cubic Pt₂Th (Fd3̄m), La substitutional on Th, 1 in 8 by r²SCAN → DOS near EF (about ±0.4 eV) 0.683 states/eV per atom
orthorhombic nickel monogermanide (Pnma) by revPBE → DOS near EF (about ±0.4 eV) 0.334 states/eV per atom